First-principles data

C7H14Cl2N6OS2 (P-1) by r2SCAN+rVV10 => occupation n_2p per C atom 2.5, carbon 2p band centre (filled states only, valence band top at zero) -5.51 eV, occupation n_1s per H atom 0.6, hydrogen 1s band centre (filled states only, valence band top at zero) -6.94 eV, occupation n_2p per O atom 4.8, oxygen 2p band centre (filled states only, valence band top at zero) -3.98 eV
Ti5TaRh2 (I4/mmm) by DFT (r2SCAN) => ΔH$_{f}$ -0.41 eV per atom